Ba4YNb3O12 (Im-3m, no. 229) by DFT-r2SCAN -> minimum niobium–oxygen bond distance d_min 1.97 Å, minimum yttrium–oxygen bond distance d_min 2.20 Å, minimum barium–oxygen bond distance d_min 2.95 Å
ordered Sn0.5Ge0.5S (Pmc2_1, no. 26) by r2SCAN+rVV10 -> minimum germanium–sulfur bond distance d_min 2.40 Å, minimum tin–sulfur bond distance d_min 2.62 Å
VOBrCl (C2, no. 5) by r2SCAN+U+rVV10 -> minimum vanadium–oxygen bond distance d_min 1.63 Å, minimum vanadium–chlorine bond distance d_min 2.39 Å, minimum vanadium–bromine bond distance d_min 2.53 Å
Sc6NiSi2 (P-62m) by DFT-r2SCAN -> minimum scandium–nickel bond distance d_min 2.64 Å, minimum scandium–silicon bond distance d_min 2.83 Å
Cs3MgZn2F9 (P-3m1, no. 164) by DFT-r2SCAN -> minimum magnesium–fluorine bond distance d_min 2.08 Å, minimum zinc–fluorine bond distance d_min 2.11 Å, minimum cesium–fluorine bond distance d_min 2.96 Å
Y2SnBi (Cmcm, no. 63) by r2SCAN+rVV10 -> minimum yttrium–bismuth bond distance d_min 3.05 Å, nearest-neighbour spacing d(Sn–Sn) 3.11 Å
Ba2Pd3Ga4Ge (P-4m2, no. 115) by DFT-r2SCAN -> minimum palladium–gallium bond distance d_min 2.59 Å, minimum gallium–germanium bond distance d_min 2.65 Å, minimum barium–gallium bond distance d_min 3.42 Å
polar Dion–Jacobson phase CsNdNb2O7 by DFT-r2SCAN -> minimum niobium–oxygen bond distance d_min 1.76 Å, minimum neodymium–oxygen bond distance d_min 2.35 Å, minimum cesium–oxygen bond distance d_min 3.00 Å
CsScSn2F8 (P-1) by DFT-r2SCAN -> minimum scandium–fluorine bond distance d_min 2.01 Å, minimum tin–fluorine bond distance d_min 2.01 Å, minimum cesium–fluorine bond distance d_min 2.94 Å
Ge3(BF4)F5 (P2_1/c, no. 14) by r2SCAN+rVV10 -> minimum boron–fluorine bond distance d_min 1.38 Å, minimum germanium–fluorine bond distance d_min 1.85 Å
LaAgSn2Se4 (P2/m) by r2SCAN+rVV10 -> minimum silver–selenium bond distance d_min 2.96 Å, minimum lanthanum–selenium bond distance d_min 2.98 Å, minimum tin–selenium bond distance d_min 2.99 Å
C10H16O4S2 (P-1, no. 2) by r2SCAN+rVV10 -> minimum carbon–hydrogen bond distance d_min 1.09 Å, minimum carbon–oxygen bond distance d_min 1.21 Å, minimum carbon–sulfur bond distance d_min 1.81 Å
Hg2VO3(AsO4) (Cm, no. 8) by DFT-r2SCAN -> minimum arsenic–oxygen bond distance d_min 1.68 Å, minimum vanadium–oxygen bond distance d_min 1.69 Å, minimum mercury–oxygen bond distance d_min 2.25 Å
Cr3O4 (I4_1/amd, no. 141) by r2SCAN+U -> minimum chromium–oxygen bond distance d_min 1.99 Å
KMnBi (P4/nmm, no. 129) by r2SCAN+rVV10 -> minimum manganese–bismuth bond distance d_min 2.87 Å, minimum potassium–bismuth bond distance d_min 3.55 Å
Ba3Au2Sn3 (Cmcm, no. 63) by DFT-r2SCAN -> minimum gold–tin bond distance d_min 2.80 Å, minimum barium–gold bond distance d_min 3.42 Å, minimum barium–tin bond distance d_min 3.53 Å
K2VOF5 (Cm) by DFT-r2SCAN -> minimum vanadium–oxygen bond distance d_min 1.60 Å, minimum vanadium–fluorine bond distance d_min 1.84 Å, minimum potassium–fluorine bond distance d_min 2.55 Å
C8H5BrO4 (P-1, no. 2) by r2SCAN+rVV10 -> minimum hydrogen–oxygen bond distance d_min 1.01 Å, minimum carbon–hydrogen bond distance d_min 1.08 Å, minimum carbon–oxygen bond distance d_min 1.23 Å, nearest-neighbour spacing d(C–C) 1.38 Å, minimum carbon–bromine bond distance d_min 1.89 Å
C14H15Cl2N3Zn (P-1, no. 2) by r2SCAN+rVV10 -> minimum hydrogen–carbon bond distance d_min 1.08 Å, minimum nitrogen–carbon bond distance d_min 1.30 Å, minimum nitrogen–zinc bond distance d_min 2.03 Å, minimum zinc–chlorine bond distance d_min 2.19 Å
Sr2HgF6 (Immm, no. 71) by DFT-r2SCAN -> minimum mercury–fluorine bond distance d_min 2.42 Å, minimum strontium–fluorine bond distance d_min 2.49 Å
Na2DyBiSe4 (P2/m, no. 10) by r2SCAN+rVV10 -> minimum dysprosium–selenium bond distance d_min 2.87 Å, minimum bismuth–selenium bond distance d_min 2.93 Å, minimum sodium–selenium bond distance d_min 2.98 Å
NdMgCu4 (F-43m, no. 216) by DFT-r2SCAN -> nearest-neighbour spacing d(Cu–Cu) 2.53 Å, minimum magnesium–copper bond distance d_min 3.01 Å, minimum neodymium–copper bond distance d_min 3.02 Å
BaAgInSn2 (I-4m2, no. 119) by DFT-r2SCAN -> nearest-neighbour spacing d(Sn–Sn) 2.85 Å, minimum silver–tin bond distance d_min 2.91 Å, minimum indium–tin bond distance d_min 2.91 Å, minimum barium–tin bond distance d_min 3.79 Å
Sr3Sb2Te2S4 (R-3m, no. 166) by r2SCAN+rVV10 -> minimum antimony–tellurium bond distance d_min 2.98 Å, minimum strontium–sulfur bond distance d_min 2.98 Å
BaAgZnSb2 (I-4m2) by r2SCAN+rVV10 -> minimum silver–antimony bond distance d_min 2.78 Å, minimum zinc–antimony bond distance d_min 2.78 Å, minimum barium–antimony bond distance d_min 3.62 Å
K4ScNp3Se8 (R-3m) by r2SCAN+rVV10 -> minimum scandium–selenium bond distance d_min 2.79 Å, minimum neptunium–selenium bond distance d_min 2.93 Å, minimum potassium–selenium bond distance d_min 3.26 Å
Ba2LaPaO6 (P2_1/c, no. 14) by DFT-r2SCAN -> minimum protactinium–oxygen bond distance d_min 2.18 Å, minimum lanthanum–oxygen bond distance d_min 2.41 Å, minimum barium–oxygen bond distance d_min 2.67 Å
DyMgIn (P-62m, no. 189) by DFT-r2SCAN -> minimum magnesium–indium bond distance d_min 2.91 Å, minimum dysprosium–indium bond distance d_min 3.22 Å
Sc2PdPtGa4 (Amm2, no. 38) by DFT-r2SCAN -> minimum palladium–gallium bond distance d_min 2.55 Å, minimum platinum–gallium bond distance d_min 2.56 Å, minimum scandium–palladium bond distance d_min 2.80 Å, minimum scandium–platinum bond distance d_min 2.80 Å
TlPr(SO4)2 (R-3, no. 148) by DFT-r2SCAN -> minimum sulfur–oxygen bond distance d_min 1.45 Å, minimum praseodymium–oxygen bond distance d_min 2.40 Å, minimum thallium–oxygen bond distance d_min 3.08 Å
C12H12O6P2Pb (C2/c, no. 15) by r2SCAN+rVV10 -> minimum hydrogen–oxygen bond distance d_min 1.02 Å, minimum hydrogen–carbon bond distance d_min 1.08 Å, nearest-neighbour spacing d(C–C) 1.39 Å, minimum phosphorus–oxygen bond distance d_min 1.51 Å, minimum lead–oxygen bond distance d_min 2.54 Å
RhCu5Au4 (P4/mmm, no. 123) by DFT-r2SCAN -> minimum rhodium–copper bond distance d_min 2.58 Å, minimum copper–gold bond distance d_min 2.69 Å